r2SCAN on HSE06 geometries run on gallium(III) phosphide, oxygen atom occupying a phosphorus lattice site next to a tellurium atom occupying a phosphorus lattice site, charge +1, spin 1/2, about C1 symmetry, nucleus: P with 4 Ga at 2.34 to 2.36 Å, 2.36 Å from the atom with the most spin (remark: this charge is never the stable one; the isotropic part lacks core polarization) finished: isotropic ³¹P hyperfine coupling constant = 83.0 MHz, dipolar ³¹P hyperfine coupling T (A∥ = A_iso + 2T) = 13.3 MHz
optB88-vdW//rev-vdW-DF2 run on MoCl4* → MoCl3* + Cl* on Si-terminated tetragonal MoSi2(112) with 8.1 Cl/nm² preadsorbed, A = 1.24 nm² (remark: the same calculation in rev-vdW-DF2 missed its lab check on clean surfaces' barriers; the surface itself rearranges; the layer has a lower arrangement that the search missed; may include a further rebuilding of the surface; no saddle, and the path may rise further) finished: proposed-path barrier height above the adsorbed initial state = 1.97 eV